| formula | system | method | remark | result |
|---|---|---|---|---|
| In2O3 (Ia-3) with Nb on 1.56% of the In sites (4.8×10²⁰ cm⁻³) | periodic array of neutral dopants, site beside 6 O, at the undoped r2SCAN lattice, site symmetry 2, no spin-orbit coupling | TASK on r²SCAN geometries | not checked against measurements | Fermi level referenced to the CBM in the charged, jellium-compensated undoped cell with as many conduction electrons 1.119 eV |
| Br-doped CdTe (F-43m, 9.0×10²⁰ cm⁻³, 6.25% of Te sites substituted) | periodic array of neutral dopants, at the undoped r2SCAN+rVV10 lattice, no spin-orbit coupling | r²SCAN | not checked against measurements | Fermi energy referenced to the CBM (RBA, dopant-free host, same electron density) 1.141 eV; density of states at the Fermi energy for a rigid-band model of the pristine host with equal electron density 5.1e+21 per eV per cm³ |
| Nb-doped MgZnO2 (Pmc2₁), 12.5% Nb_Mg, 2.6×10²¹ cm⁻³ | ordered alloy, periodic array of neutral dopants, at the undoped r2SCAN lattice, no spin-orbit coupling | TASK on r²SCAN geometries | not checked against measurements | Fermi energy referenced to the CBM (RBA, dopant-free host, same electron density) 1.484 eV; density of states at the Fermi energy for a rigid-band model of the pristine host with equal electron density 3.4e+21 per eV per cm³ |
| InGaZnO4:Sb (R3m, 11.1% substitution on the Zn site, [Sb] = 1.4×10²¹ cm⁻³) | crystal with Ga and Zn in separate layers, periodic array of neutral dopants, at the undoped r2SCAN lattice, site symmetry m, no spin-orbit coupling | r²SCAN | not checked against measurements; another form is close in energy, and other methods may prefer it | E_F − E_CBM 0.835 eV |
| substitutionally Al-doped MgZnO2 (Pmc21), Al_Zn on 3.12% of the Zn sites, 6.6×10²⁰ cm⁻³ | ordered alloy, periodic array of neutral dopants, at the undoped r2SCAN lattice, no spin-orbit coupling | TASK on r²SCAN geometries | not checked against measurements | Fermi level referenced to the CBM in the charged, jellium-compensated undoped cell with as many conduction electrons 0.691 eV |
| α-Ga2O3 (R-3c) with Zr on 3.12% of the Ga sites (1.3×10²¹ cm⁻³) | periodic array of neutral dopants, at the undoped r2SCAN lattice, no spin-orbit coupling | HSE06 on r²SCAN geometries | not checked against measurements | Fermi level referenced to the CBM in the charged, jellium-compensated undoped cell with as many conduction electrons 1.335 eV |
| hydrogen-doped anatase TiO2 (I41/amd), 3.12% O-site substitution, 1.8×10²¹ cm⁻³ | periodic array of neutral dopants, at the undoped r2SCAN lattice, no spin-orbit coupling | r²SCAN | not checked against measurements; the Fermi level is uncertain | E_F − E_CBM 0.419 eV |
| InGaZnO4 (R3m) with Sb on 25% of the Zn sites (3.1×10²¹ cm⁻³) | crystal with Ga and Zn in separate layers, periodic array of neutral dopants, at the undoped r2SCAN lattice, site symmetry 1, no spin-orbit coupling | LAK on r²SCAN geometries | not checked against measurements; the host is distorted throughout the cell; another form is close in energy, and other methods may prefer it | Fermi energy referenced to the CBM (RBA, dopant-free host, same electron density) 1.952 eV; density of states at the Fermi energy for a rigid-band model of the pristine host with equal electron density 3.4e+21 per eV per cm³ |
| BAs:S (F-43m, [S] = 2.3×10²¹ cm⁻³, 6.25% of the As sublattice) | periodic array of neutral dopants, at the undoped r2SCAN lattice, no spin-orbit coupling | r²SCAN | not checked against measurements | Fermi energy referenced to the CBM (RBA, dopant-free host, same electron density) 0.440 eV; density of states at the Fermi energy for a rigid-band model of the pristine host with equal electron density 9.4e+21 per eV per cm³ |
| InGaZnO4:Br (R3m, 6.25% substitution on the O site, [Br] = 3.1×10²¹ cm⁻³) | crystal with Ga and Zn in separate layers, periodic array of neutral dopants, site beside 1 Ga and 3 Zn, at the undoped r2SCAN lattice, site symmetry 3m, no spin-orbit coupling | HSE06 on r²SCAN geometries | not checked against measurements; the structure may be peculiar to so small a cell | Fermi level referenced to the CBM in the charged, jellium-compensated undoped cell with as many conduction electrons 2.116 eV |
| cubic SrTiO3 (Pm-3m) with La/(La+Sr) = 6.25% (1.0×10²¹ cm⁻³) | periodic array of neutral dopants, at the undoped r2SCAN lattice, no spin-orbit coupling | r²SCAN | not checked against measurements; forms that distort the whole host were lower | E_F − E_CBM 0.151 eV |
| MgZnO2 (Pmc21) with Ce on 6.25% of the Mg sites (1.3×10²¹ cm⁻³) | ordered alloy, periodic array of neutral dopants, at the undoped r2SCAN lattice, no spin-orbit coupling | LAK on r²SCAN geometries | not checked against measurements | E_F − E_CBM 1.038 eV |